Calculated properties

| Crystal | Case | Method | Remark | Result |
|---|---|---|---|---|
| the aqueous equilibrium [TeO(H3SiO4)(OH)4]⁻ ⇌ [TeO2(H3SiO4)(OH)3]²⁻ + H⁺ | ligand, in any protonation state: silicate | r2SCAN-D4/SMD//B3LYP-D4 with no outer waters and a literature proton hydration energy | the same calculation in ωB97M-V/SMD missed its lab check; the method's mean absolute error on like measurements is 4.0 log units | pKa at 25 °C 14.4 |
| aqueous acid–base equilibrium [Ca(C₄H₄O₆)(H₂O)₅] ⇌ H⁺ + [Ca(C₄H₄O₆)(OH)(H₂O)₄]⁻ | ligand, in any protonation state: L-tartrate | r2SCAN-D4/SMD//B3LYP-D4 with no outer waters and a literature proton hydration energy | the same calculation in ωB97M-V/SMD missed its lab check; the method's mean absolute error on like measurements is 4.0 log units | pKa at 25 °C 15.7 |
| the aqueous equilibrium [Ru(NO3)2(H2O)4]⁺ ⇌ [Ru(NO3)2(OH)(H2O)3] + H⁺ | ligand, in any protonation state: nitrate | ωB97M-V/SMD//B3LYP-D4 with no outer waters and a literature proton hydration energy | this method missed its lab check; the method's mean absolute error on like measurements is 4.1 log units | pKa at 25 °C -3.4; standard Gibbs energy of reaction at 25 °C -19.4 kJ/mol |
| aqueous equilibrium [Au(C₂H₈NO)(OH)(H₂O)₂]³⁺ ⇌ [Au(C₂H₆NO)(H₂O)₂]²⁺ + H₂O + H⁺ | ligand, in any protonation state: ethanolamine | ωB97M-V/C-PCM//B3LYP-D4 with no outer waters and a literature proton hydration energy | the same calculation in ωB97M-V/SMD missed its lab check; a structure keeps a stray imaginary mode | pKa at 25 °C -22.8 |